{"formula": "amorphous InGaZnO4 (cooled at 3 K/ps)", "case": "Zn atom (neighbours O at 1.91, 1.99, 2.09 and 2.26 Å; H at 1.81 Å; nearest metal Zn at 2.81 Å; 1.81 Å from the defect) at an O vacancy holding one H (charge +1; as H on metal; the missing O was bonded to 2 In, 1 Ga and 1 Zn; nearest metals In at 2.1 Å, Zn at 2.2 Å, Ga at 2.2 Å, In at 2.8 Å and Ga at 3.3 Å)", "xc": "HSE06 on r²SCAN geometries", "remark": "such values missed their lab check; a learned potential made the glass; includes a lasting rearrangement of the glass", "quadrupole coupling C_Q of ⁶⁷Zn [MHz]": 22.9, "field-gradient asymmetry η": 0.55}
{"formula": "gallium zinc oxide (amorphous, 1 Ga per 5 Zn)", "case": "Zn atom (bonded to 5 O at 2.05 to 2.18 Å), undefected host, quenched structure no. 1", "xc": "HSE06 on r²SCAN geometries", "remark": "such values missed their lab check; a learned potential made the glass", "quadrupole coupling C_Q of ⁶⁷Zn [MHz]": 15.8}
{"formula": "amorphous InGaZnO_x (In/Ga/Zn molar ratio 1/1/2)", "case": "Zn atom (bonded to 4 O; 2.75 Å from the defect) at interstitial H (charge -1; as a hydroxyl; nearest metals Zn at 2.3 Å, Zn at 2.4 Å, In at 2.5 Å, Zn at 2.8 Å and Zn at 3.1 Å)", "xc": "LAK on r²SCAN geometries", "remark": "such values missed their lab check; a learned potential made the glass; metals trap two of the electrons, and in HSE06 such forms are almost never as stable as charge +1", "quadrupole coupling C_Q of ⁶⁷Zn [MHz]": 16.5}
{"formula": "indium zinc oxide (amorphous, 1 In per 3 Zn)", "case": "Zn atom (bonded to 4 O; 3.93 Å from the defect) at an O vacancy holding one H (charge -1; as H on metal; the missing O was bonded to 1 In and 3 Zn; nearest metals In at 1.4 Å, Zn at 1.8 Å, Zn at 2.1 Å, Zn at 2.7 Å and Zn at 3.3 Å)", "xc": "LAK on r²SCAN geometries", "remark": "such values missed their lab check; a learned potential made the glass; it may ionize in a larger cell; metals trap two of the electrons, and in HSE06 such forms are almost never as stable as charge +1", "quadrupole coupling C_Q of ⁶⁷Zn [MHz]": 16.3}